Crystal & Symmetry & Theory & Calculated minimum direct band gap [eV] \\
\hline
Ag3(SeO4)F & P-43m & r2SCAN meta-GGA & 1.52 \\